Simulation summary

* disordered RuO2 layer on Ru(0001), with 3.8 OH per nm² (a model of ruthenium's native oxide) versus amorphous HfO2 with 6.7 OH per nm², initial uptake of tetrakis(dimethylamido)hafnium with no inhibitor, precursor at 10 Pa: transition-state theory on r2SCAN+rVV10 (no better than guessing on published processes) (remark: this method missed its lab check on sticking probabilities; first steps on ideal surfaces, not a film's selectivity; one patch of a glass that a learned potential made; this approach missed its lab check on selectivity; uptake on oxidised Ru may be too high) decimal log of the ratio of uptake rates on oxidized Ru and on HfO2 at 150 °C 0.0, decimal log of the ratio of uptake rates on oxidized Ru and on HfO2 at 250 °C 0.0, decimal log of the ratio of uptake rates on oxidized Ru and on HfO2 at 350 °C 0.0